First-principles data

Formula  Theory  Computed bandgap energy [eV]
half-Heusler AuSnTm  PBEsol  0.0